Formula, Symmetry, Method, Result
NiCs4O2Cl3, P21/m, r²SCAN+U, ρ 3.60 g/cc; energy relative to competing phases 31 meV per atom
Ac2MgSb4, P-4m2, r²SCAN+rVV10, volume per atom 33 Å3/atom
Mn4MoB5, Cmcm, r2SCAN, formation energy from the elements -0.4 eV atom⁻¹
KF, Fm-3m, DD-r²SCANH, "DD-r²SCANH direct–fundamental gap difference E_g,dir − E_g 0.00 eV"
Ni3ZnO4, C2/m, PBE, magnetic moment per atom 0.2 Bohr magnetons per atom
NbS2I2, C2/m, an optimally tuned hybrid (PBE-based), short-range HFX fraction α_SR (tuned) 8.8 %; spread of the Wannier function used for tuning 3.34 Å²
BaCo2Se2, I4/mmm, r2SCAN, max. atomic moment 1.96 μB
InGeTe2, R-3m, r²SCAN+rVV10, magnetic moment per atom 0.0 Bohr magnetons per atom